DFT results

rev-vdW-DF2 run on hexagonal TaSTe (No. 187) finished: V/N = 22.5 Å3/atom
DFT-PBE run on monoclinic Li2TaNbO6 (No. 12) finished: calculated Eg^dir = 3.744 eV
r2SCAN+rVV10 run on rhombohedral GaBAsSb (No. 160), in the GaBPSb lattice finished: mean density of states in a window of roughly ±0.2 eV centred on EF = 0.376 states/eV per atom
HSE06@PBE run on monoclinic GaB4P5 (No. 8), ε_biax = +1.2% in the (001) plane finished: calculated Eg^dir = 1.365 eV
DFT-PBE run on tetragonal Ge2ZrTiO6 (No. 99) finished: reciprocal of the direction-averaged inverse hole effective mass = 0.717 m0
PET-OMat-S (machine-learned potential) run on cubic NbW3 (No. 221), in the NbZn3 lattice finished: C11 = 140.8 GPa, C12 = 508.0 GPa, C44 = -70.52 GPa
DFT-PBE run on rhombohedral Cd2AlIn3O8 (No. 166), ε_biax = +3.6% in the (0001) plane finished: ⟨σ∥⟩ (tension positive) = 8.105 GPa
DFT (LDA) run on Cd2SnGeAs4 (P1) finished: E_f = -0.02 eV atom⁻¹